Computed values

crystal	space group	functional	lowest zone-centre optic mode frequency (negative when imaginary) [1/cm]
tetragonal FeCoPt4Ni4	P4mm, #99	PET-OMat-S (machine-learned potential)	44.83